DFT results

Within PET-MAD-S 1.6 (machine-learned potential), trigonal ordered Ga$_{0.25}$Al$_{0.75}$N (P3m1) is found to have an atomic volume of 10.7 Å³ per atom.